Compound & Theory & Remark & log10 of the desorption rate constant in s⁻¹ at 200 °C & log10 of the desorption rate constant in s⁻¹ at 300 °C & log10 of the desorption rate constant in s⁻¹ at 400 °C \\
\hline
SiCl$_2$_ads on iridium (111) & detailed balance with unit sticking on optB88-vdW//rev-vdW-DF2 & the same calculation in rev-vdW-DF2 missed its lab check on binding energies & -18.4 & -12.3 & -7.9 \\